crystal  symmetry  system  theory  WF [eV]
BaIr2In3  P6/mmm, no. 191  (20-21)-oriented surface  r²SCAN+rVV10  3.4
Th2B2C3  C2/m, no. 12  (1 1 -1)-oriented surface  r2SCAN  2.7
V8MoCr2  C2/m, no. 12  (2 0 1)-oriented surface  r2SCAN  3.8
BaP8  P-1, no. 2  (1 0 1)-oriented surface  r2SCAN  3.7
Sc4FeAl3  P4/mmm, no. 123  (1 0 4)-oriented surface  r2SCAN  3.8
ZrTi2Ni  Cmcm, no. 63  (1 1 2)-oriented surface, spin-paired calculation  r2SCAN  4.0
Mn3Al2B2  Cmmm, no. 65  (0 6 1)-oriented surface  r2SCAN  4.6
Ti7Ni3  P6_3mc, no. 186  (10-10)-oriented surface, spin-paired calculation  r2SCAN  3.9
Ti4Co4Ge7  I4/mmm, no. 139  (1 1 0)-oriented surface, spin-paired calculation  r2SCAN  4.8
Ti4NiBi2  I4/mcm, no. 140  (1 1 0)-oriented surface  r2SCAN  4.7
AgAu7Al2  I4/mmm, no. 139  (1 1 4)-oriented surface  r2SCAN  4.8
Gd3Os  Pnma, no. 62  (0 3 1)-oriented surface  r2SCAN  3.1
Zr2Nb2C3  C2/m, no. 12  (1 0 1)-oriented surface  r2SCAN  3.6
Ca2AuSi2  C2/m, no. 12  (3 1 -2)-oriented surface  r2SCAN  3.4
Cu2HgSe2S  Cmc2_1, no. 36  (1 1 0)-oriented surface  r2SCAN  5.7
La3Co2Ga3  C2/m  (001) surface, no spin  r2SCAN  3.0